crystal & system & theory & remark & result \\
\hline
ZrCl4 adsorbed on the clean IrO2(110) surface & 0.83 intact molecules per nm² & r2SCAN+rVV10 & partly dissociated, with a bond stretched by over 18%; the thin slab distorts; at best metastable, as a reacted form is lower in r2SCAN+rVV10 & q_ads (Bader, net) 0.30 e; change in surface work function due to the adsorbate 0.72 eV \\
the gas-phase protolysis MoO2(OH)Cl + H2O → MoO2(OH)2 + HCl & - & ωB97X-D3(BJ) & - & new Mo–O bond length in the first product 1.87 Å; MBO(Mo–O) for the new bond in the first product 0.94; first product's Hirshfeld charge on molybdenum 1.02 e; H-Cl distance (new bond, second product) 1.28 Å; Mayer bond order between the newly bonded H and Cl atoms in the second product 0.99 \\
a shorted capacitor of polar (Pca21) Hf0.5Zr0.5O2 (001) between Ti-ended TiN(111) electrodes & 8 cation planes thick, ordered alloy, rock-salt TiN strained to fit the film, abrupt single-domain model, polarization counted from cubic fluorite, with 1/2 H added for each outermost cation at its top interface, polarized toward the top interface, at the interface that the polarization points toward & r2SCAN+rVV10 & not checked against measurements & interlayer spacing between the last cation layer of the film and the first electrode layer 2.58 Å; corrugation of the electrode plane nearest the film 0.26 Å; Bader charge per unit area of the electrode half nearer the interface 4.72 e/nm²; average Bader charge per H atom in the film's outermost H layer -0.73 e; average Bader charge per O atom in the film's outermost O layer -1.36 e; greatest out-of-plane protrusion of the film's H atoms past its interfacial cation layer 1.62 Å \\
gaseous AlMe(OH)2 & name: dihydroxo(methyl)aluminium & binary-encounter-Bethe (BEB) theory on G0W0 levels//ωB97X-D3(BJ) & not checked against measurements & electron kinetic energy at the ionisation cross-section peak (E_peak) 79 eV \\